First-principles data

compound, space group, functional, remark, highest-frequency Γ mode without LO–TO splitting [cm^-1]
GaNbO4, P2/c, GGA-PBEsol, without LO-TO splitting, 808